Calculated properties

EuLiO9P3 in P-1 by r2SCAN shifted to the HSE06 gap -> E_onset (direct absorption, α = 1/μm) 4.47 eV, calculated excess of the optical onset over the energy gap 1.37 eV, E_onset (direct absorption, α = 10/μm) 10.31 eV, linear absorption coefficient (direct transitions, 589 nm) 0.00 per μm, photovoltaic efficiency limit of a 0.5 μm film from direct optical transitions 0.3 %
K3TlTh2S6 in C2/m by r2SCAN+rVV10 shifted to the HSE06 gap -> 589 nm refractive index for polarization 33° off the c-axis 2.25, refractive index nb at 589 nm 2.42, index of refraction at 46° to the a-axis for a wavelength of 589 nm 2.51
Ge2Ni2Pr in I4/mmm by DFT (r2SCAN) -> occupation n_5d per Pr atom 2.3, Pr 5d-band center vs. EF (occupied states) -2.59 eV, occupation n_3d per Ni atom 8.9, Ni 3d-band center vs. EF (occupied states) -1.94 eV, occupation n_4s per Ge atom 1.4, Ge 4s-band center vs. EF (occupied states) -9.10 eV
Cs3Sr2I2Cl5 in I4/mmm by r2SCAN with spin–orbit coupling -> VB spin splitting 0.00 meV, spin-splitting parameter α of the valence band 0.00 eV Å, conduction-band spin splitting 0.00 meV, spin-splitting parameter α of the conduction band 0.00 eV Å
Mg2NSn in P63/mmc by DFT (r2SCAN) -> absorption cross section per unit volume of a small sphere in water from 400 to 700 nm 19 μm²/μm³, absorption cross section per unit volume of a small sphere in water from 700 to 1350 nm 2.8 μm²/μm³
Ca2TiPd3As4 in P-4m2 by DFT (r2SCAN) -> occupation n_4p per As atom 3.9, As 4p-band center vs. EF (occupied states) -3.85 eV
FeGe2La in P-1 by DFT (r2SCAN) -> shear modulus G 42.6 GPa, Young modulus 109 GPa, lateral contraction ratio ν 0.28, density ρ 6.97 g/cc, bulk modulus of elasticity 84.5 GPa, elastic anisotropy index Aᵁ 0.36
BeH3K in P21/c by r2SCAN shifted to the HSE06 gap -> E_onset (direct absorption, α = 1/μm) 5.84 eV, calculated excess of the optical onset over the energy gap 0.52 eV, E_onset (direct absorption, α = 10/μm) 6.48 eV, linear absorption coefficient (direct transitions, 589 nm) 0.00 per μm, photovoltaic efficiency limit of a 0.5 μm film from direct optical transitions 0.0 %
C13H14CdCl2N2 in P2/c by r2SCAN+rVV10 -> occupation n_2p per C atom 2.8, band center ε_2p − E_VBM of occupied C states -5.07 eV, occupation n_3p per Cl atom 5.7, band center ε_3p − E_VBM of occupied Cl states -2.26 eV
Ca2RhO4 in I41/acd by DFT (r2SCAN) -> V/N 12.4 Å3/atom
NaLiB2N2H10 in P-1 by hybrid DFT (HSE06) -> calculated smallest direct band-gap energy Eg,dir 5.81 eV, calculated Eg (with SOC) 5.53 eV
NbRh2Zr6 in C2/m by DFT (r2SCAN) -> shear modulus G 38.6 GPa, Young modulus 104 GPa, lateral contraction ratio ν 0.35, density ρ 7.81 g/cc, bulk modulus of elasticity 118 GPa, elastic anisotropy index Aᵁ 0.33
CuNi3Se6 in R3 by DFT (r2SCAN) -> CIE L* 84, a* 0.00, b* 3, CIE 1976 a,b chroma 3
LaMg4Sc in F-43m by DFT (r2SCAN) -> ε2 at 0.5 eV excluding the intraband (Drude) term 106, ε2 at 0.75 eV excluding the intraband (Drude) term 69, ε2 at 1 eV excluding the intraband (Drude) term 36, ε2 at 1.25 eV excluding the intraband (Drude) term 25, ε2 at 1.5 eV excluding the intraband (Drude) term 16, ε2 at 2 eV excluding the intraband (Drude) term 18
Cu6NbS8Ti in P-4m2 by DFT (r2SCAN) -> elastic stiffness constant C11 70.9 GPa, elastic stiffness constant C12 36.3 GPa, elastic stiffness constant C13 15.8 GPa, elastic stiffness constant C33 93.3 GPa, elastic stiffness constant C44 18.4 GPa, elastic stiffness constant C66 38.0 GPa
Ba2RhTaO6 in Fm-3m by DFT (r2SCAN) -> occupation n_5p per Ba atom 5.9, band center ε_5p − E_VBM of occupied Ba states -11.43 eV, occupation n_4d per Rh atom 7.3, band center ε_4d − E_VBM of occupied Rh states -2.54 eV, occupation n_5d per Ta atom 2.5, band center ε_5d − E_VBM of occupied Ta states -4.75 eV